{"formula": "SnSe3", "sg": "P2_1/m, no. 11", "xc": "r²SCAN+rVV10", "bulk elastic modulus [GPa]": 21}
{"formula": "Tl3Mg2PaS6", "sg": "C2/m, no. 12", "xc": "r²SCAN", "m_h* (⊥ ab plane) [m_0]": 0.32, "hole effective mass along [100] [m_0]": 1.9, "hole effective mass along the b axis [m_0]": 2.3}
{"formula": "La2PtCuAu", "sg": "P2_1/m, no. 11", "xc": "r²SCAN", "formation enthalpy [eV atom⁻¹]": -0.79}
{"formula": "Zr2RhGa2", "sg": "P4/mbm, no. 127", "xc": "r²SCAN", "unscreened plasma frequency [eV]": 3.06, "√⟨v_F²⟩ [×10⁵ m/s]": 3.55, "electrical resistivity times electron MFP [×10⁻¹⁶ Ω m²]": 19.5, "lowest free-carrier plasma energy [eV]": 2.74, "plasma frequency along the direction where it is highest [eV]": 3.61, "ρλ along the most favorable axis [×10⁻¹⁶ Ω m²]": 15.2}
{"formula": "CrRh6Ga5", "sg": "Cmmm, no. 65", "xc": "r²SCAN", "D(E_F) [per eV per atom]": 0.40}
{"formula": "CuAu8Sn2", "sg": "Immm, no. 71", "xc": "r²SCAN", "mean Bader charge on copper atoms [e]": 0.41, "mean Bader charge on gold atoms [e]": -0.26, "mean Bader charge on tin atoms [e]": 0.85}
{"formula": "La6ScMg5", "sg": "Cmmm", "xc": "r²SCAN", "unscreened plasma frequency [eV]": 2.38, "√⟨v_F²⟩ [×10⁵ m/s]": 2.57, "electrical resistivity times electron MFP [×10⁻¹⁶ Ω m²]": 23.9, "lowest free-carrier plasma energy [eV]": 2.34, "plasma frequency along the direction where it is highest [eV]": 2.41, "ρλ along the most favorable axis [×10⁻¹⁶ Ω m²]": 23.0}
{"formula": "C5H13ClN2O2S", "sg": "P2_1/m, no. 11", "xc": "r²SCAN+rVV10", "electric field gradient (EFG) V_zz at oxygen nuclei [×10²¹ V/m²]": 12.0, "quadrupole asymmetry parameter for oxygen": 0.18, "absolute value of eQV_zz/h at the oxygen nucleus [MHz]": 7.41, "position of the highest-frequency peak in the oxygen NQR spectrum [MHz]": 2.21, "electric field gradient (EFG) V_zz at sulfur nuclei [×10²¹ V/m²]": 3.44, "quadrupole asymmetry parameter for sulfur": 0.51}
{"formula": "Ag5AsS5", "sg": "C2/m, no. 12", "xc": "r²SCAN", "bulk elastic modulus [GPa]": 58}
{"formula": "Nb2TeS3", "sg": "Pm", "xc": "r²SCAN+rVV10", "maximum local spin magnetic moment μ_spin within a sphere [Bohr magnetons]": 0.44}
{"formula": "MgAg4Al3", "sg": "C2/m, no. 12", "xc": "r²SCAN", "modulus of elasticity in shear [GPa]": 42.1, "E [GPa]": 109, "Poisson's ratio ν": 0.29, "calculated density [g cm⁻³]": 6.61, "bulk modulus under hydrostatic loading [GPa]": 84.0, "A_U": 0.56}
{"formula": "Y2Rh5Al2Sn", "sg": "P4/mbm, no. 127", "xc": "r²SCAN", "unscreened Drude plasma energy [eV]": 2.72, "minimum principal-axis bare plasma energy ħω_p,min [eV]": 1.39, "energy of the lowest-lying plasmon [eV]": 13.36, "plasmonic quality factor −ε_1/ε_2 at 633 nm": 0.11, "fraction of incident sunlight absorbed by an opaque specimen [%]": 43, "T_vis of a 10 nm film [%]": 28}